Task: estimate the optPBE-vdW result for an ultrathin sheet of monoclinic Ga1 In5 S3 Se3 in Cm (N = 2 layers).
Answer: valence band maximum below the vacuum level 6.02 eV

Task: estimate the PBEsol result for the (001) surface of Tl2HgSiTe4 in I-42m (10.5 Å film).
Answer: surface energy γ 0.52 J/m²

Task: estimate the MS-PBEl result for cubic Al1 Pd1 Ti1 Zn1 in F-43m.
Answer: density of electronic states g(E) within roughly 0.2 eV on either side of the Fermi level 0.451 states/eV per atom and ⟨vF⟩ 4.430 10⁵ m/s

Q: What does r²SCAN+rVV10 give for the (100) tetragonal Ni3 Pt1 surface in I4/mmm (t_film = 5.4 Å) (remark: doubtful: it includes the strain energy of another functional's geometry)?
A: The surface energy γ is 2.76 J/m².

Task: estimate the HSE06 result for a P substitutional on Se (PSe) in parkerite-type Rh3Bi2Se2 (12.5% P doping) (remark: doubtful: this method may have relaxed the cell to another structure than the given one).
Answer: density of electronic states g(E) within roughly 0.4 eV on either side of the Fermi level 0.287 states/eV per atom

Q: What does PBEsol give for a Lu substitutional on Sr (LuSr) in Ruddlesden-Popper strontium orthotitanate in I4/mmm (substituted fraction x = 1/10) (remark: doubtful)?
A: The M_tot per cell is 0.111 Bohr magnetons and the highest spin moment of any atom is 0.016 Bohr magnetons.

Q: What does HSE06 give for the (100) triclinic Ni2 Pd13 surface in P-1 (t_film = 9.3 Å) (remark: doubtful: it includes the strain energy of another functional's geometry)?
A: The surface energy γ is 1.54 J/m².

Task: estimate the PBEsol result for a neutral Hf vacancy (next to 6 N) in Hf4BN3 in Pm-3m (32-atom cell, from the pure elements).
Answer: E_f 3.21 eV

Q: What does GW (G0W0 from PBEsol) give for a neutral vacancy on the Se sublattice (VSe) (site 3 of 3) in monoclinic Cd4 Se3 Te1 in Pm (32-atom host supercell)?
A: The theoretical maximum gap around the Fermi energy is 1.594 eV and the theoretical HOMO-LUMO energy gap ΔEHL is 1.594 eV.

Q: What does SevenNet-0 (machine-learned potential) give for a Ge substitutional on Si (GeSi) (3-fold site) in monoclinic Cu4 Sc3 Si4 in C2/m (substituted fraction x = 1/12)?
A: The substitutional energy is 0.05 eV.

Q: What does r²SCAN+SOC give for tetragonal Ca6 Mg2 Sr1 in P4/mmm?
A: The density of electronic states g(E) within roughly 0.4 eV on either side of the Fermi level is 1.012 states/eV per atom.

Q: What does rev-vdW-DF2 give for a neutral vacancy on the Sn sublattice (VSn) (5-fold site) in tetragonal Ca2 Pt4 Sn3 Zn1 in P-4m2 (30-atom cell, chemical potentials of the pure elements) (remark: doubtful: it includes the strain energy of another functional's geometry)?
A: The E_f is 1.02 eV.

Q: What does r²SCAN+rVV10 give for Zn substituting for Si (site 2 of 2) in two-layer pseudowollastonite (CaSiO3) in C2/c (1 in 6)?
A: The theoretical maximum gap around the Fermi energy is 3.630 eV and the theoretical HOMO-LUMO energy gap ΔEHL is 1.143 eV.

Task: estimate the r²SCAN+SOC result for the (101) tetragonal Ba1 P1 Ru1 surface in P4/nmm (t_film = 11.2 Å).
Answer: density of electronic states g(E) within roughly 0.2 eV on either side of the Fermi level 0.708 states/eV per atom

Task: estimate the r2SCAN result for the (10-11) surface of Ni3Si4 in R-3m (9.3 Å film).
Answer: E_vac − EF 4.96 eV

Q: What does r2SCAN give for a film with its surfaces parallel to the (110) planes of Sr2V2O7 (strontium pyrovanadate) (with a thickness of about 12 Å, orientation given in the ordered crystal's own axes)?
A: The electron affinity is 2.69 eV.